Computed values

Within r2SCAN+rVV10, the reaction Hf(NMe2)4 → Hf(NMe2)3* + NMe2* (Hf(NMe2)4 = tetrakis(dimethylamido)hafnium) at a full inhibitor layer of bis(dimethylamino)dimethylsilane (bound by SiMe2(NMe2)2 → SiC6H17N2* + ½ H2; 2.0 per nm²) on pristine Mo(110) (1.54 nm² periodic slab model) (remark: not checked against measurements; from a constrained structure, not a true saddle; the inhibitors move aside, over an unknown barrier) is found to have an E_TS relative to the separated reactants of 3.14 eV, a ΔE‡ (from the adsorbed state) of 3.82 eV and an E_TS(inhibited) − E_TS(uninhibited), each at its best site of 6.34 eV. The reaction [C5H7O2]* + HfI4 → I* + [C5H7O2]HfI3* at a full inhibitor layer of acetylacetone (enol) (bound by Hacac + OH* → C5H7O2* + H2O; 3.3 per nm²), less one molecule per cell, on a-HfO₂ with a surface OH coverage of 6.7 per nm² (1.19 nm² periodic slab model) was studied in ωB97M-V//r2SCAN+rVV10 (remark: not checked against measurements; from a constrained structure, not a true saddle; one patch of a glass that a learned potential made; the constraint may raise the top), where its E_TS relative to the separated reactants equals 0.48 eV and its ΔE‡ (from the adsorbed state) equals 2.36 eV. The reaction Si-O + H2 → Si-H + H-O of one molecule with one Si-O bond in SiO₂ in the amorphous state (attack on Si bonded to 4 O, cleaving one typical 1.63 Å bond to O that bridges 2 Si at 128°) was studied in rev-vdW-DF2 on r2SCAN+rVV10 geometries (remark: barely checked against measurements; a learned potential made the glass; probably about 0.2 eV too low, to judge by coupled cluster on molecules), where its E_TS (vs. free gas + empty glass) equals 2.46 eV and its activation barrier ΔE‡ referenced to the molecule's most stable precursor state at the bond equals 2.60 eV. The reaction O-H* + MoOF4 → O-MoOF3* + HF at a full inhibitor layer of acetic acid (bound by AcOH + OH* → C2H3O2* + H2O; 5.4 per nm²), less one molecule per cell, on a-Al₂O₃ with a surface OH coverage of 7.2 per nm² (1.11 nm² periodic slab model) was studied in HSE06-D3(BJ)//r2SCAN+rVV10 (remark: not checked against measurements; one patch of a glass that a learned potential made; the reference layer relaxed to a lower form; the slab has a lower form), where its E_TS relative to the separated reactants equals 0.69 eV, its ΔE‡ (from the adsorbed state) equals 1.73 eV, its E_TS(inhibited) − E_TS(uninhibited), each at its best site equals 2.02 eV, its ΔE_r for forming the adsorbed products from the non-interacting reactants equals 0.20 eV and its ΔE, separated reactants → separated products equals -0.33 eV. The reaction MoCl5 → MoCl4* + Cl* at a full inhibitor layer of hexafluoroacetylacetone (enol) (bound by Hhfac → C5HO2F6* + ½ H2; 2.8 per nm²) on clean TiN(100) (1.78 nm² periodic slab model) was studied in rev-vdW-DF2//r2SCAN+rVV10 (remark: not checked against measurements; an unconfirmed saddle), where its E_TS relative to the separated reactants equals 0.81 eV and its E_TS(inhibited) − E_TS(uninhibited), each at its best site equals 5.64 eV. Within rev-vdW-DF2//r2SCAN+rVV10, the reaction AlMe3 → AlMe2* + Me* (AlMe3 = trimethylaluminium) at a full inhibitor layer of (dimethylamino)trimethylsilane (bound by SiMe3(NMe2) → SiC5H14N* + ½ H2; 1.9 per nm²) on pristine Ru(0001) (1.57 nm² periodic slab model) (remark: not checked against measurements; from a constrained structure, not a true saddle; other bonds change too; the inhibitors move aside, over an unknown barrier; the top may be a constrained point on the way into the layer) is found to have an E_TS relative to the separated reactants of -0.14 eV. Within r2SCAN+rVV10, the reaction Ru(EtCp)2 → C14H17Ru* + H* (by C-H scission; Ru(EtCp)2 = bis(ethylcyclopentadienyl)ruthenium) on bare WC(0001), ending in W (0.88 nm² periodic slab model) (remark: this method missed its lab check on barriers; crowded by its periodic images) is found to have an E_TS relative to the separated reactants of -2.66 eV. The reaction Ru(C6H6)(chd) → C12H13Ru* + H* (by C-H scission; Ru(C6H6)(chd) = (benzene)(1,3-cyclohexadiene)ruthenium) on pristine W(110) (1.13 nm² periodic slab model) was studied in optB88-vdW//r2SCAN+rVV10 (remark: r2SCAN+rVV10 missed its lab check on barriers), where its E_TS relative to the separated reactants equals -2.96 eV. Within HSE06-D3(BJ)//r2SCAN+rVV10, the reaction [C11H19O2]* + MoO2Cl2 → Cl* + [C11H19O2]MoO2Cl at a full inhibitor layer of 2,2,6,6-tetramethyl-3,5-heptanedione (enol) (bound by Hthd + NH2* → C11H19O2* + NH3; 1.7 per nm²), less one molecule per cell, on non-crystalline Si₃N₄ with 4.3 surface NH₂ and 4.3 surface NH per square nanometer (1.16 nm² periodic slab model) (remark: not checked against measurements; its edge-sharing tetrahedra may be unusually reactive; one patch of a glass that a learned potential made; the reference layer relaxed to a lower form; the slab has a lower form) is found to have an E_TS relative to the separated reactants of 1.75 eV, a ΔE‡ (from the adsorbed state) of 3.08 eV, a ΔE_r for forming the adsorbed products from the non-interacting reactants of -1.30 eV and a ΔE, separated reactants → separated products of 0.09 eV. The reaction B-O + HCl → B-Cl + H-O of one molecule with one B-O bond in B/P co-doped amorphous silica (3 B and 2 P per 14 Si, Si₂₈B₆P₄O₇₅ supercell) (lowest value found among bonds of this type) was studied in r2SCAN+rVV10 (remark: barely checked against measurements; the glass is a bond-switching model; probably about 0.2 eV too low, to judge by coupled cluster on molecules; the attacked bond doesn't fully break), where its E_TS (vs. free gas + empty glass) equals 0.70 eV. Within HSE06-D3(BJ)//r2SCAN+rVV10, the reaction MoO2Cl2 → MoO2Cl* + Cl* (opening one of the surface's Si-Si bonds) on Si(100)-2×1:H, with a single H on every dimer atom (1.18 nm² periodic slab model) (remark: r2SCAN+rVV10 missed its lab check on barriers; a lower path may exist; a spin crossing wasn't calculated; other bonds change too) is found to have an E_TS relative to the separated reactants of 0.52 eV and a largest E_a from a path minimum of 1.94 eV. The reaction [C2H3O2]* + Zr(NMe2)4 → NMe2* + [C2H3O2]Zr(NMe2)3* (Zr(NMe2)4 = tetrakis(dimethylamido)zirconium) at a full inhibitor layer of acetic acid (bound by AcOH + OH* → C2H3O2* + H2O; 4.5 per nm²), less one molecule per cell, on hydroxylated (1̄11) surface of monoclinic ZrO₂, with 4.5 bridging OH groups per nm² (1.33 nm² periodic slab model) was studied in ωB97M-V//r2SCAN+rVV10 (remark: not checked against measurements; from a constrained structure, not a true saddle; the constraint may raise the top), where its E_TS relative to the separated reactants equals -0.13 eV and its ΔE‡ (from the adsorbed state) equals 1.10 eV.